formula, case, functional, remark, log10 of the uptake rate ratio of Ru(0001) to Si₃N₄ at 150 °C, log10 of the uptake rate ratio of Ru(0001) to Si₃N₄ at 250 °C, log10 of the uptake rate ratio of Ru(0001) to Si₃N₄ at 350 °C
Ru(0001) (bare) against a-Si₃N₄ terminated by NH₂ at 4.3 per nm² and NH at 4.3 per nm², "initial uptake of tetrakis(dimethylamido)titanium after the inhibitor aniline (100 Pa; a layer with a one-molecule gap in each cell wherever it stays), precursor at 10 Pa", transition-state theory on rev-vdW-DF2//r2SCAN+rVV10 (no better than guessing on published processes), "this method missed its lab check on sticking probabilities; first steps on ideal surfaces, not a film's selectivity; one patch of a glass that a learned potential made; the slab has a lower form; this approach missed its lab check on selectivity; uptake on Ru(0001) may be too high", 4.9, 5.5, 5.9